DFT results

hybrid DFT (HSE06) run on Cs2AgAuI4 in Cm, monoclinic finished: computed least direct gap = 3.33 eV, computed band gap with spin-orbit coupling = 3.07 eV
r2SCAN+rVV10 run on K2SnH2S3 in P1 finished: computed least direct gap = 2.30 eV
hybrid DFT (HSE06) run on LuAl3(BO3)4 in R32, rhombohedral finished: computed least direct gap = 7.77 eV
hybrid DFT (HSE06) run on ThW2O8 in P-3m1, trigonal finished: computed least direct gap = 5.96 eV
hybrid DFT (HSE06) run on LiAgC2 in P-6m2 finished: computed least direct gap = 3.23 eV
hybrid DFT (HSE06) run on TlBiSe2 in R3m, rhombohedral finished: computed least direct gap = 0.66 eV
hybrid DFT (HSE06) run on half-Heusler LiZnSb finished: computed least direct gap = 1.51 eV, density = 5.00 g/cm³, energy above competing phases = -52 meV/atom; vs experimental value: LiZnSb (GaGeLi type, P63mc): density 5.222 g/cm³
hybrid DFT (HSE06) run on GaO in Pbca, orthorhombic finished: computed least direct gap = 3.23 eV
hybrid DFT (HSE06) run on Zr3N2Te2I2 in C2/m finished: computed least direct gap = 0.24 eV
hybrid DFT (HSE06) run on Ba2AcTaO6 in R3, rhombohedral finished: computed least direct gap = 5.70 eV, density = 7.37 g/cm³
hybrid DFT (HSE06) run on AgHgSBr in Pmma, orthorhombic finished: computed least direct gap = 2.69 eV
hybrid DFT (HSE06) run on Rb2NaY(BO3)2 in P-3m1, trigonal finished: computed least direct gap = 5.41 eV, density = 3.96 g/cm³, energy above competing phases = 2 meV/atom